DFT results

When Ba3Po2Se (P-3m1) is calculated with r2SCAN+rVV10 shifted to the HSE06 gap, the long-wavelength index of refraction is 2.39, the electronic part of the relative permittivity (εel) is 5.73, the real refractive index (589 nm) is 2.64, the static electronic birefringence is 0.008, the birefringence at 589 nm is 0.007 and the photon energy at which the direct absorption coefficient reaches 1 μm⁻¹ is 2.50 eV.
We ran r²SCAN on Mg2Ni2Sn (Immm) and found that its position of the reflectivity dip is 510 nm and its reflectivity at the dip wavelength is 48 %.